DFT results

| crystal | symmetry | functional | remark | energy of mixing from In4Se3S and Zn4Se3S in the Pm-3m structure [meV/atom] |
|---|---|---|---|---|
| ZnIn3Se3S | Pm-3m | LDA | doubtful: the cell and its end members may not have kept one structure | 4.420 |